WSSe/WSSe bilayer whose lower layer has its Se side up and upper layer its Se side down (S-W-Se then Se-W-S from the bottom), stacked midway between AbA BcB and AbA CaC, under a vertical pressure of 4 GPa, sites lettered from the bottom, anions in capitals
functional: optB86b-vdW
remark: not checked against measurements; sensitive to the choice of valence shells
relative stacking enthalpy (AbA BcB set to zero): 37.21 meV per unit cell
interlayer spacing d (between the facing atomic planes): 3.000 angstrom